Calculations on TiMoC₂ (#194) with r2SCAN yield a ρ of 6.91 g/cm^3, a formation energy with respect to competing phases of -5 meV atom⁻¹, a cohesive energy (E_coh) of 7.01 eV per atom and a total DOS at the Fermi energy of 0.08 per eV per atom. Calculations on LiAlSi₂C₃ (#194) with DD-r2SCANH yield an Eg^dir − Eg (DD-r2SCANH) of 0.67 eV. With r2SCAN, we obtain for Zr2O(AsO4)2 (Cmce) a computed Eg^dir of 4.91 eV. With r2SCAN, we obtain for LiMg₄RhF₁₂ (#109) a ρ of 3.68 g/cm^3, a formation energy with respect to competing phases of 15 meV atom⁻¹ and a cohesive energy (E_coh) of 4.66 eV per atom. Calculations on PbMg24Zn7O32 (Pm-3m) with HSE06 yield a computed band gap with SOC of 3.58 eV. Calculations on CaScNiGa₃ (#119) with r2SCAN yield a rigidity modulus of 30 GPa and a Young's modulus E of 79 GPa. Calculations on LiYbYWO₆ (#4) with r2SCAN yield a volume of 11.5 Å³/atom. Calculations on La₃FeO₆ (#36) with HSE06 (remark: the magnetic order is undecided) yield a largest atomic magnetic moment of 3.76 μ_B, a saturation magnetisation μ_0M_s of 0.37 T and an energy advantage of parallel spin alignment over the best alternative arrangement of 0.0 meV per magnetic atom. Calculations on PbZrO₃ (#62) with r2SCAN yield a ρ of 8.15 g/cm^3, a formation energy with respect to competing phases of 46 meV atom⁻¹ and a cohesive energy (E_coh) of 6.10 eV per atom. Experiment gives PbZrO3 (Pbam) a density of 8.3 g/cm³. With r2SCAN, we obtain for the La₂Sb₂O₇Cl₂(111̄) surface (#12) a specific surface energy of 0.80 J m⁻². With r2SCAN, we obtain for CuInSi₂P₄ (#82) a ρ of 3.81 g/cm^3, a formation energy with respect to competing phases of -5 meV atom⁻¹ and a cohesive energy (E_coh) of 3.95 eV per atom. Calculations on MgPtGe (P-62m) with r2SCAN yield a formation energy per atom of -0.65 eV per atom. Calculations on the PtGeAs(100) surface (#198) with r2SCAN yield a specific surface energy of 0.75 J m⁻². With r2SCAN, we obtain for Cu₃MgCdIn₃Si₄S₁₆ (#7) a ρ of 3.46 g/cm^3, a formation energy with respect to competing phases of 20 meV atom⁻¹ and a cohesive energy (E_coh) of 3.90 eV per atom. With r2SCAN, we obtain for Li₂Pt₆Ru₃IrO₁₂ (#149) a volume of 11.1 Å³/atom. With r2SCAN+U, we obtain for the NiHf(BO₃)₂(011̄2) surface (#148) a specific surface energy of 1.02 J m⁻². With the study of adsorption in the RPA (on RPBE's orbitals and structures), we obtain for the CaIr₂Si₂(001) surface (#139) (sites: 2) an E_top − E_other for CO (RPA, most favorable other site) of 0.09 eV. With r2SCAN+U+rVV10, we obtain for TlVO₃ (#11) a ρ of 6.44 g/cm^3 and a formation energy with respect to competing phases of 12 meV atom⁻¹. Experimentally, TlVO3 (Pbcm) has a density of 6.09 g/cm³ (290 K). With r2SCAN, we obtain for PdZn (Pnma) a formation energy per atom of -0.49 eV per atom. With r2SCANh, we obtain for Ca₂₃TiW₇PoO₄₈ (#2) a net magnetic moment μ of 0.00 Bohr magnetons per atom. With r2SCAN+rVV10, we obtain for Lu₃Cu₃Sb₄ (#220) a volume of 20.8 Å³/atom. Calculations on Sc₆Nb₂₁C₂₆ (#225) with LDA yield a ρ of 7.11 g/cm^3, a formation energy with respect to competing phases of 13 meV atom⁻¹ and a total DOS at the Fermi energy of 0.32 per eV per atom. Calculations on ZrCo₄Zn (#216) with r2SCAN yield a ρ of 8.37 g/cm^3, a formation energy with respect to competing phases of 14 meV atom⁻¹, a cohesive energy (E_coh) of 4.51 eV per atom and a total DOS at the Fermi energy of 1.15 per eV per atom. With r2SCAN+U, we obtain for the Rh₂WO₆(110) surface (#136) a specific surface energy of 1.36 J m⁻².